Computed values

diamond cubic Si, C–C complex (C_i–C_i), charge -1, spin 1/2, about Cs symmetry, nucleus: Si with 4 Si at 2.32 to 2.36 Å, 5.12 Å from the atom with the most spin, mean of 2 alike; hybrid DFT (HSE06) (remark: the isotropic part lacks core polarization); A_iso(²⁹Si) -16.9 MHz; anisotropic ²⁹Si hyperfine constant b (A∥ = a + 2b) -1.83 MHz